Computed values

| Formula | System | Method | Remark | Ga 1s binding energy shift in the initial-state approximation, relative to the Ga mean in the pristine film [eV] | Defect-induced initial-state shift in the Ga 1s binding energy of the same atom [eV] |
|---|---|---|---|---|---|
| amorphous 1:2:1 indium-gallium-zinc oxide | Ga atom (bonded to 4 O; 3.70 Å from the defect) at an O vacancy (charge 0; the missing O was bonded to 1 In and 3 Ga; nearest metals Ga at 1.4 Å, In at 2.0 Å, Ga at 2.3 Å, Ga at 2.6 Å and Ga at 3.5 Å) | r2SCAN | not checked against measurements; a learned potential made the glass; with the core hole its sign may differ | -0.05 | -0.10 |
| amorphous Ga2O3 | Ga atom (bonded to 5 O; to 6 O without the defect; 1.86 Å from the defect) at an O vacancy (charge +2; the missing O was bonded to 3 Ga; nearest metals Ga at 1.9 Å, Ga at 1.9 Å, Ga at 2.0 Å, Ga at 3.1 Å and Ga at 3.2 Å) | r2SCAN | not checked against measurements; a learned potential made the glass; without the cell's charged background, about 0.2 eV higher per unit of positive charge; with the core hole its sign may differ | 0.08 | 0.49 |
| amorphous ternary oxide containing indium and gallium in a mole ratio of 2 to 1 | Ga atom (neighbours O at 1.82, 1.85 and 1.86 Å; H at 1.63 Å; nearest metal Ga at 3.10 Å; 1.63 Å from the defect) at an O vacancy holding two H (charge 0; as two H on metals; the missing O was bonded to 2 In and 2 Ga; nearest metals Ga at 2.0 Å, Ga at 2.0 Å, In at 2.6 Å, In at 2.6 Å and Ga at 3.5 Å) | r2SCAN | not checked against measurements; a learned potential made the glass; with the core hole its sign may differ | 0.51 | 0.23 |
| amorphous In-Ga-Zn oxide (In:Ga:Zn = 1:4:1) | Ga atom (bonded to 3 O and 1 H; to 4 O without the defect; 1.76 Å from the defect) at an O vacancy holding one H (charge +1; as H on metal; the missing O was bonded to 1 In and 2 Ga; nearest metals Ga at 1.8 Å, Ga at 1.9 Å, In at 2.4 Å, Ga at 3.2 Å and Ga at 3.5 Å) | r2SCAN | not checked against measurements; a learned potential made the glass; without the cell's charged background, about 0.2 eV higher per unit of positive charge; with the core hole its sign may differ | 0.67 | 0.72 |
| amorphous ternary oxide containing gallium and zinc in a mole ratio of 5 to 1 | Ga atom (bonded to 4 O; 3.74 Å from the defect) at interstitial H (charge -1; as a hydroxyl; nearest metals Ga at 2.4 Å, Zn at 2.5 Å, Zn at 2.5 Å, Ga at 2.6 Å and Ga at 2.7 Å) | r2SCAN | not checked against measurements; a learned potential made the glass; metals trap two of the electrons; includes a lasting rearrangement of the glass; without the cell's charged background, about 0.2 eV higher per unit of positive charge; with the core hole its sign may differ | 0.19 | -0.06 |
| amorphous 2:3:1 indium-gallium-zinc oxide | Ga atom (bonded to 5 O; 3.44 Å from the defect) at an O vacancy with one H 2.0 Å away (charge -1; as H on metal; the missing O was bonded to 1 In and 2 Ga; the metals nearest to the vacant site are In at 1.5 Å, Ga at 2.0 Å, Ga at 2.6 Å, Zn at 3.3 Å and Ga at 3.4 Å) | r2SCAN | not checked against measurements; a learned potential made the glass; it may ionize in a larger cell; metals trap two of the electrons, and in HSE06 such forms are almost never as stable as charge +1; without the cell's charged background, about 0.2 eV higher per unit of positive charge; with the core hole its sign may differ | -0.34 | 0.00 |
| amorphous ternary oxide containing gallium and zinc in a mole ratio of 1 to 1 | Ga atom (with a share of the trapped electrons; neighbours O at 1.91, 1.91 and 1.94 Å; nearest metal Ga at 2.49 Å; 1.78 Å from the defect) at an O vacancy holding one H (charge -1; as H on metal; the missing O was bonded to 2 Ga and 1 Zn; nearest metals Ga at 1.2 Å, Ga at 1.8 Å, Zn at 2.1 Å, Ga at 3.4 Å and Ga at 3.7 Å) | r2SCAN | not checked against measurements; a learned potential made the glass; metals trap two of the electrons; without the cell's charged background, about 0.2 eV higher per unit of positive charge; with the core hole its sign may differ | 0.11 | -0.10 |
| amorphous ternary oxide containing gallium and zinc in a mole ratio of 2 to 1 | Ga atom (bonded to 4 O; 3.51 Å from the defect) at interstitial H (charge -1; as H on metal; nearest metals Zn at 1.6 Å, Zn at 1.7 Å, Zn at 2.8 Å, Ga at 3.0 Å and Zn at 3.1 Å) | r2SCAN | not checked against measurements; a learned potential made the glass; usually not the lowest form at this charge; without the cell's charged background, about 0.2 eV higher per unit of positive charge; with the core hole its sign may differ | 0.06 | 0.02 |
| amorphous ternary oxide containing indium and gallium in a mole ratio of 1 to 5 | Ga atom (bonded to 5 O; 3.55 Å from the defect) at an O vacancy holding one H (charge -1; as H on metal; the missing O was bonded to 3 Ga; nearest metals Ga at 1.4 Å, Ga at 1.9 Å, Ga at 2.0 Å, Ga at 3.2 Å and Ga at 3.5 Å) | r2SCAN | not checked against measurements; a learned potential made the glass; metals trap two of the electrons, and in HSE06 such forms are almost never as stable as charge +1; without the cell's charged background, about 0.2 eV higher per unit of positive charge; with the core hole its sign may differ | -0.20 | -0.20 |
| amorphous In-Ga oxide (In:Ga = 1:1) | Ga atom (bonded to 5 O; 3.75 Å from the defect) at an O vacancy (charge 0; the missing O was bonded to 2 In and 2 Ga; nearest metals Ga at 1.3 Å, In at 1.9 Å, In at 2.2 Å, Ga at 2.6 Å and Ga at 3.6 Å) | r2SCAN | not checked against measurements; a learned potential made the glass; with the core hole its sign may differ | 0.10 | -0.04 |
| amorphous 1:3:2 indium-gallium-zinc oxide | Ga atom (bonded to 4 O; 3.39 Å from the defect) at an O vacancy with one H 3.8 Å away (charge -1; as H on metal; the missing O was bonded to 3 Ga; the metals nearest to the vacant site are Ga at 1.4 Å, In at 2.1 Å, Zn at 2.4 Å, Ga at 3.3 Å and Ga at 3.4 Å) | r2SCAN | not checked against measurements; a learned potential made the glass; metals trap two of the electrons, and in HSE06 such forms are almost never as stable as charge +1; without the cell's charged background, about 0.2 eV higher per unit of positive charge; with the core hole its sign may differ | -0.21 | -0.42 |
| amorphous 1:3:6 indium-gallium-zinc oxide | Ga atom (bonded to 5 O; to 4 O without the defect; 2.96 Å from the defect) at interstitial H (charge -1; as a hydroxyl; nearest metals Zn at 2.4 Å, Zn at 2.4 Å, Ga at 2.6 Å, In at 2.7 Å and Ga at 3.0 Å) | r2SCAN | not checked against measurements; a learned potential made the glass; metals trap two of the electrons, and in HSE06 such forms are almost never as stable as charge +1; includes a lasting rearrangement of the glass; without the cell's charged background, about 0.2 eV higher per unit of positive charge; with the core hole its sign may differ | -0.20 | 0.07 |
| amorphous ternary oxide containing indium and gallium in a mole ratio of 1 to 2 | Ga atom (with a share of the trapped electrons; neighbours O at 1.88, 1.88 and 1.93 Å; nearest metal Ga at 2.78 Å; 1.5 Å from the defect) at an O vacancy (charge 0; the missing O was bonded to 2 In and 2 Ga; nearest metals Ga at 1.5 Å, In at 1.8 Å, In at 2.2 Å, Ga at 2.5 Å and Ga at 3.7 Å) | r2SCAN | not checked against measurements; a learned potential made the glass; with the core hole its sign may differ | 0.40 | 0.14 |
| amorphous In-Ga-Zn oxide (In:Ga:Zn = 5:1:6) | Ga atom (with a share of the trapped electrons; neighbours O at 1.91, 1.93 and 1.98 Å; nearest metal Zn at 2.42 Å; 1.71 Å from the defect) at an O vacancy with one H 2.0 Å away (charge -1; as H on metal; the missing O was bonded to 1 In, 1 Ga and 1 Zn; the metals nearest to the vacant site are Zn at 1.6 Å, Ga at 1.7 Å, In at 2.3 Å, Zn at 3.4 Å and In at 3.4 Å) | r2SCAN | not checked against measurements; a learned potential made the glass; it may ionize in a larger cell; metals trap two of the electrons, and in HSE06 such forms are almost never as stable as charge +1; without the cell's charged background, about 0.2 eV higher per unit of positive charge; with the core hole its sign may differ | -0.30 | -0.18 |
| low-density amorphous structure of InGaZnO4 at 4.75 grams per cubic centimetre | Ga atom (bonded to 5 O; to 4 O without the defect; 3.49 Å from the defect) at interstitial H (charge -1; as a hydroxyl; nearest metals Zn at 2.6 Å, Zn at 2.7 Å, In at 3.0 Å, Ga at 3.5 Å and In at 3.8 Å) | r2SCAN | not checked against measurements; a learned potential made the glass; the structure isn't a minimum in HSE06; metals trap two of the electrons, and in HSE06 such forms are almost never as stable as charge +1; includes a lasting rearrangement of the glass; without the cell's charged background, about 0.2 eV higher per unit of positive charge; with the core hole its sign may differ | -0.08 | -0.06 |
| amorphous ternary oxide containing gallium and zinc in a mole ratio of 1 to 2 | Ga atom (bonded to 4 O; 3.99 Å from the defect) at an O vacancy (charge +2; the missing O was bonded to 4 Zn; nearest metals Zn at 2.2 Å, Zn at 2.6 Å, Zn at 2.8 Å, Ga at 3.1 Å and Zn at 3.3 Å) | r2SCAN | not checked against measurements; a learned potential made the glass; includes a lasting rearrangement of the glass; without the cell's charged background, about 0.2 eV higher per unit of positive charge; with the core hole its sign may differ | -0.07 | 0.20 |